First-principles data

Task: estimate the r2SCAN on HSE06 geometries result for the Ge-vacancy pair (GeY–VO) in C-type Y2O3 (S = 1/2 center of charge 0 and roughly C1 symmetry, on the Y site coordinated by 6 O at 2.28 Å on average) (remark: this charge is never the stable one).
Answer: net spin magnetization summed over all Ge sites 0.38 electrons, net spin magnetization summed over all O sites 0.29 electrons and net spin magnetization summed over all Y sites 0.32 electrons

Task: estimate the PBEsol on HSE06 geometries result for a vanadium interstitial defect in zinc-blende Si0.5Ge0.5 [F-43m, No. 216] (ordered alloy, spin-1/2 defect with charge 0, symmetry close to C_3v) (remark: the ground state is unsure).
Answer: net spin magnetization summed over all Ge sites 0.22 electrons, net spin magnetization summed over all Si sites 0.08 electrons and net spin magnetization summed over all V sites 0.70 electrons

Task: estimate the HSE06 result for N on O's site next to N on O's site in rutile GeO2 [P42/mnm] (charge -1, spin 1/2, about C1 symmetry).
Answer: net spin magnetization summed over all Ge sites -0.02 electrons, net spin magnetization summed over all N sites 0.93 electrons and net spin magnetization summed over all O sites 0.09 electrons

Q: What does PBEsol on HSE06 geometries give for a substitutional Hg atom (HgGe) in Ge-I (lattice parameters fixed at measured values, defect charge -1, total spin 1/2, approximate point group Cs) (remark: probably depends on the cell's size; sensitive to the k-mesh)?
A: The net spin magnetization summed over all Ge sites is 0.93 electrons and the net spin magnetization summed over all Hg sites is 0.07 electrons.